DFT results

| Compound | Space group | Case | Method | Remark | Result | experiment |
|---|---|---|---|---|---|---|
| VC | Fm-3m | on the lattice of TaC | PBE | - | N(E) within ~0.2 eV of EF 0.804 states/eV per atom; mean carrier speed at the Fermi energy 3.547 10⁵ m/s; polycrystalline shear modulus in the Voigt-Reuss-Hill approximation 98.61 GPa; VRH-averaged elastic modulus E 223.2 GPa; elastic modulus C11 179.9 GPa; elastic modulus C12 61.48 GPa | unstrained VC (cubic, Fm-3m): Young's modulus 430 GPa |
| TiSSe | - | two-dimensional structure, fixed ReSSe cell | PBE | doubtful | work function 5.07 eV | - |